Calculated properties

Within r2SCAN ΔSCF on r2SCAN+rVV10 geometries, a Cl atom (in Cl3Hf; bonded to Hf; one of 2 alike) of the adsorbed product of the step O-H* + HfCl4 → O-HfCl3* + HCl on amorphous InGaZnO4 with 6.9 OH per nm² (coverage 0.86 per nm²) (remark: not checked against measurements; one small patch, and a learned potential made the glass; the surface is metastable, as it has a lower form; the product may have lower forms) is found to have a Cl 2p3/2 CLS vs. Hf-bonded Cl in gas-phase HfCl4 of -2.13 eV, an initial-state Cl 2p3/2 chemical shift referenced to Hf-bonded Cl in the free HfCl4 molecule of -1.31 eV and a final-state term of ΔBE(Cl 2p3/2) vs. gas-phase HfCl4 (reference Cl bonded to Hf) of -0.82 eV.
Within r2SCAN+rVV10, the band of the bend of OH bonded to Si (the 3rd highest in wavenumber of 3 such; one mode per cell) at the reacting site after the step O-H* + Mo(NtBu)2(NMe2)2 → O-Mo(NtBu)2(NMe2)* + HNMe2 on low-cristobalite SiO2(101) (single-silanol coverage: 4.9 nm⁻²) (lateral cell size 1.6 nm²) (remark: such values missed their lab check in r2SCAN+rVV10; the product may have lower forms; less sure, as it couples to atoms that were held) is found to have an ω_harm of 878 cm-1 and a harmonic band position after H → D exchange of 645 cm-1.